First-principles data

Compound; Symmetry; Case; Theory; Remark; Result
GeBi2Ga2Te7; P3m1; under 1.5 GPa pressure; r2SCAN+rVV10; doubtful: the average over energy may be far from the value at the Fermi level itself, and can even change the other way; density of states within about 0.4 eV of the Fermi energy 0.269 states/eV per atom
intermetallic Cs5Sr2Bi3; I4/mmm; -; PBEsol; -; "elastic stiffness constant C44 7.11 GPa; VRH Poisson's ratio 0.256; vL (polycrystal) 2.201 km/s; polycrystalline transverse sound velocity 1.261 km/s; Debye temperature ΘD from the average sound velocity 112.4 K"